At the r²SCAN level, a Ga atom (bonded to 4 O; 3.61 Å from the defect) at an O vacancy (charge 0; the missing O was bonded to 2 In and 1 Zn; nearest metals In at 1.8 Å, Zn at 2.1 Å, In at 2.5 Å, Ga at 3.1 Å and Ga at 3.6 Å) in amorphous InGaZnO$_{4}$ with a low mass density of 5.24 g cm⁻³ (remark: not checked against measurements; a learned potential made the glass; with the core hole its sign may differ) shows a Ga 1s binding energy shift in the initial-state approximation, relative to the Ga mean in the pristine film of 0.16 eV and an initial-state Ga 1s core-level binding energy shift relative to the same atom in the defect-free structure of 0.00 eV.